hexagonal TiS (titanium monosulfide) (P6̄m2, No. 187), (112̄0) face, 9.6 Å thin film; PW91 (remark: doubtful: it includes the strain energy of another functional's geometry); E_surf: 1.73 J m⁻²
orthorhombic In₃PAsSb (Imm2, No. 44), (100) face, 4.4 Å thin film; DFT (PBE); E_surf: 0.35 J m⁻²
hexagonal Cs₂TiPCl (P6̄m2, No. 187), (112̄0) face, 8.5 Å thin film; WC (remark: doubtful: it includes the strain energy of another functional's geometry); E_surf: -0.06 J m⁻²
orthorhombic magnesium silicon nitride, (100) face, 8.0 Å thin film; SevenNet-l3i5 (machine-learned potential); E_surf: 1.89 J m⁻²
alpha-cristobalite-like CO2 (P41212), (100) surface, 6.0 Å film; DFT (r2SCAN); E_surf: 0.21 J m⁻²
orthorhombic TiNiSi (Pnma, No. 62), (001) face, 14.1 Å thin film; DFT (PBE); E_surf: 2.61 J m⁻²
TaNbN2 (P-6m2), (11-20) surface, 5.9 Å film; DFT (PBE) (remark: doubtful: it includes the strain energy of another functional's geometry); E_surf: 2.57 J m⁻²
antifluorite lithium telluride (Fm3̄m, No. 225), (111) face, 11.2 Å thin film; SCAN (remark: doubtful: it includes the strain energy of another functional's geometry); E_surf: 0.27 J m⁻²
FeB4 (Pnnm), (010) surface, 13.2 Å film; DFT (LDA) (remark: doubtful: it includes the strain energy of another functional's geometry); E_surf: 4.06 J m⁻²
orthorhombic TiRuO₄ (Cmmm, No. 65), (100) face, 9.7 Å thin film; PBEsol+U (remark: doubtful: it includes the strain energy of another functional's geometry); E_surf: 1.24 J m⁻²
orthorhombic CdHgTe₂ (Pmn2₁, No. 31), (100) face, 6.9 Å thin film; PET-OMat-S+D3(BJ) (machine-learned potential); E_surf: 0.29 J m⁻²
trigonal Ga₂AlP₂As (P3m1, No. 156), (112̄0) face, 3.9 Å thin film; PET-MAD-S 1.6 (machine-learned potential); E_surf: 0.69 J m⁻²
delafossite silver aluminate (R3̄m, No. 166), (112̄0) face, 4.3 Å thin film; SevenNet-l3i5 (machine-learned potential); E_surf: 1.17 J m⁻²
CsGaS₂-mC16, (001) face, 16.6 Å thin film; DFT (PBE); E_surf: 0.36 J m⁻²
orthorhombic CoPtAuCu (Pmm2, No. 25), (110) face, 8.9 Å thin film; SevenNet-0 (machine-learned potential); E_surf: 1.29 J m⁻²
orthorhombic Sc₂InN₃ (Immm, No. 71), (001) face, 14.4 Å thin film; DFT (LDA) (remark: doubtful: it includes the strain energy of another functional's geometry); E_surf: 2.99 J m⁻²
orthorhombic HfZrTiN₃ (Imm2, No. 44), (010) face, 6.7 Å thin film; DFT (PBE); E_surf: 1.35 J m⁻²
trigonal NiZnSn₂ (P3̄m1, No. 164), (112̄0) face, 8.3 Å thin film; DFT (LDA) (remark: doubtful: it includes the strain energy of another functional's geometry); E_surf: 1.12 J m⁻²
HfGeTe4 (Cmc21), (110) surface, 7.7 Å film; PET-OMat-S (machine-learned potential); E_surf: 0.48 J m⁻²
corundum-type indium(III) oxide, (0001) face, 4.9 Å thin film; PBE+D3 (remark: doubtful: it includes the strain energy of another functional's geometry); E_surf: 1.26 J m⁻²
L10 NiFe (P4/mmm, No. 123), (110) face, 8.7 Å thin film; DFT (LDA); E_surf: 3.35 J m⁻²
tetragonal GdYN₂ (P4/mmm, No. 123), (110) face, 4.9 Å thin film; PET-OMat-S (machine-learned potential); E_surf: 0.82 J m⁻²
LiBeIrCu (F-43m), (110) surface, 9.8 Å film; SevenNet-l3i5 (machine-learned potential); E_surf: 1.30 J m⁻²
orthorhombic SrAg₂ (Imma, No. 74), (110) face, 4.0 Å thin film; MACE-MPA-0 (machine-learned potential); E_surf: 0.65 J m⁻²
W2Ta (P-3m1), (10-10) surface, 15.8 Å film; DFT (PBEsol) (remark: doubtful: it includes the strain energy of another functional's geometry); E_surf: 3.70 J m⁻²
Mo (Im-3m), (001) surface, 11.0 Å film; DFT (r2SCAN); E_surf: 3.52 J m⁻²; vs measured: Mo (bcc, Im-3m): mean surface energy 2.2 J/m²
monoclinic MoRuGe₂ (P2₁, No. 4), (100) face, 9.8 Å thin film; DFT (r2SCAN) (remark: doubtful: it includes the strain energy of another functional's geometry); E_surf: 2.07 J m⁻²
B1 rubidium fluoride, (001) face, 17.2 Å thin film; DFT (PBE); E_surf: 0.15 J m⁻²
orthorhombic perovskite barium zirconium sulfide, (001) face, 10.5 Å thin film; PET-OMat-S (machine-learned potential) (remark: doubtful: a label or description may not fit the structure that was computed); E_surf: 0.47 J m⁻²
monoclinic InSn (C2/m, No. 12), (010) face, 10.2 Å thin film; DFT (PBEsol); E_surf: 0.49 J m⁻²
orthorhombic HfTiN (Cmmm, No. 65), (100) face, 13.9 Å thin film; revPBE (remark: doubtful: it includes the strain energy of another functional's geometry); E_surf: 2.09 J m⁻²
CoPt2Ni3 (C2/m), (100) surface, 12.8 Å film; EAM (force field); E_surf: 2.49 J m⁻²